When Hf2 Si8 Ti1 W1 [C222] (applied [001]–[100] shear of +2.25%) is calculated with PBE, the average distance from each atom to its closest neighbor is 2.571 Å, the shortest center-to-vertex distance in the Ti coordination polyhedron is 2.625 Å and the longest Ti–X distance (X = first-shell neighbor) is 2.885 Å. We ran PBEsol on N4 Sn3 [I-43d] and found that its E_form is 0.20 eV atom⁻¹. When MgZnF4 [Cmmm] is calculated with r2SCAN, the calculated band gap is 5.82 eV. When ordered YSc0.5In0.5N2 [C2/m] (under biaxial strain of +1% in the (100) plane) is calculated with PBE, the static dielectric constant κ is 61.2. We ran r2SCAN+rVV10 on SrCuOSe [Cmcm] and found that its density of states N(E) averaged over approximately E_F ± 0.2 eV is 0.216 states/eV per atom. When ordered Cd0.5Zn0.5GeO3 [R3] is calculated with WC, the conduction-band effective mass is 0.21 m_0. When ordered Hf0.5Zr0.5S2 [C2/m] (under biaxial strain of -1% in the (100) plane) is calculated with PET-OMat-S+D3(BJ) (machine-learned potential), the average volume per atom is 21.3 Å³ per atom. When rock-salt CsF [Fm-3m] (+3% biaxial strain in the (001) plane) is calculated with r2SCAN, the calculated minimum direct band gap is 6.064 eV. We ran PBE on K3NaCu4Mo4N8 [I-4m2] (at 1.5 GPa) and found that its calculated band gap is 0.00 eV. When Ag11 Cu1 Sn4 [Amm2] (under biaxial strain of +0.8% in the (001) plane) is calculated with PBE, the average volume per atom is 19.1 Å³ per atom. When ordered Ge0.625Si0.375 [P3m1] (under biaxial strain of +1% in the (0001) plane) is calculated with PBE (remark: without LO-TO splitting), the highest-frequency Γ mode without LO–TO splitting is 388 cm-1. We ran r2SCAN on Ge1 In1 O7 Sc1 Si1 [P1] and found that its average volume per atom is 12.3 Å³ per atom.